Computed values

amorphous InGaZnO4, O atom (bonded to 2 In, 1 Ga and 1 Zn; 3.56 Å from the defect) at interstitial H (charge -1; as a hydroxyl; nearest metals In at 2.6 Å, Zn at 2.6 Å, Ga at 2.7 Å, In at 2.7 Å and In at 2.7 Å)
functional: DFT (r2SCAN)
remark: such values missed their lab check; a learned potential made the glass; metals trap two of the electrons, and in HSE06 such forms are almost never as stable as charge +1
quadrupole coupling C_Q of ¹⁷O: 1.75 MHz
field-gradient asymmetry η: 0.30

low (α) cristobalite SiO2(101) with 4.9 nm⁻² single silanols, after Cl substitution of 0.6 nm⁻² OH, simulation cell with a 1.63 nm² cross-section parallel to the surface
functional: r2SCAN+rVV10
remark: from a provisional projection
mean Cl-Si ICOHP (added Cl bonded to 1 Si): -7.87 eV
mean Cl-Si bond order ICOBI (added Cl bonded to 1 Si): 0.86

diamond cubic silicon, C_i-Ga_Si pair, total spin moment of 0 μB in the +1 charge state and 1 μB in the 0 charge state, with a metastable structure in the 0 charge state
functional: hybrid DFT (HSE06)
remark: it has rearranged away from the named sites; such values missed their lab check
relaxation energy (charge +1, from the geometry of charge 0): 0.45 eV

addition channel of the gas-phase OsO4 + NH3 reaction leading to OsO3(NH2)(OH)
functional: PBE0-D3(BJ)//ωB97X-D3(BJ)
remark: not checked against measurements
activation enthalpy at 298 K (from separated reactants, singlet path): 113.1 kJ/mol